When MoCl5 adsorbed on a full inhibitor layer of butylsilane (bound by SiH3(nBu) + H* → SiC4H11* + H2; 2.7 per nm²), less one molecule per cell, on amorphous Al2O3 with 7.2 OH per nm² (1.11 nm² cell) is calculated with r2SCAN+rVV10 (remark: one patch of a glass that a learned potential made; the slab has a lower form), the shortest distance from the molecule's Cl to the surface's H is 2.43 Å, the shortest distance from the molecule's Mo to the surface's O is 2.17 Å, the height of the precursor's Mo above the undisturbed layer's top heavy atom is -0.3 Å and the net Bader charge of the adsorbed molecule is -0.16 e. We ran r2SCAN+rVV10 on dichlorobis(cyclopentadienyl)hafnium adsorbed on a-SiO$_2$ (4.1 OH/nm²) (surface cell area 1.45 nm²) (remark: one patch of a glass that a learned potential made; the reference surface relaxed to a lower form; the slab has a lower form) and found that its shortest distance from the molecule's Cl to the surface's H is 2.09 Å and its net Bader charge of the adsorbed molecule is 0.07 e.